DFT results

When a (11-20) film of TlCdInBr6 (about 10 Å thick, with Cl for the outermost Br) is calculated with LDA, the ionization potential is 7.2 eV.
When neutral tellurium on the sulfur site (TeS) (site 1 of 4) in a sheet of Sb6S4Te5 (30-site supercell) is calculated with LDA (remark: doubtful), the ionization potential is 5.2 eV.
We ran r2SCAN on neutral zirconium on the gallium site (ZrGa) in orthorhombic GaZr4C2 (Cmcm) (42-site supercell) and found that its mean outward shift of the defect site's first shell of neighbours is 0.038 Å and its largest shift of a host atom is 0.072 Å.
We ran r2SCAN on the neutral aluminum vacancy (VAl) in orthorhombic AlGa3P2Sb2 (Cmm2) (32-site supercell) and found that its mean outward shift of the defect site's first shell of neighbours is -0.235 Å and its largest shift of a host atom is 0.480 Å.
When the (100) surface of MgY2Ga2 (P4/mbm) (11.0 Å film) is calculated with vdW-DF3-opt2 (remark: doubtful: it includes the strain energy of another functional's geometry), the surface energy is 1.5 J/m².
When the neutral palladium vacancy (VPd) (site 2 of 4) in tetragonal Pd9Mg2Ca (P4/mmm) (24-atom supercell, referenced to the pure elements) is calculated with PBEsol, the formation energy is 1.3 eV.
When a phosphorus substitutional on sulfur (PS) (4-fold site) in rhombohedral Ir3S8 (R-3) (sublattice concentration 1/24) is calculated with r2SCAN, the density of states within about 0.4 eV of the Fermi level is 0.085 states/eV per atom.
When hexagonal GaHf4GeC2 (P-6m2) is calculated with MACE-MPA-0 (machine-learned potential), the formation energy is -0.8 eV per atom.